Q: What does r2SCAN give for Al4NiRhRu2 (space group Pmm2, #25) (-1% uniaxial strain along [100])?
A: The longest Rh–neighbour distance in the first coordination sphere is 2.981 angstrom and the average transverse strain is 0.272 %.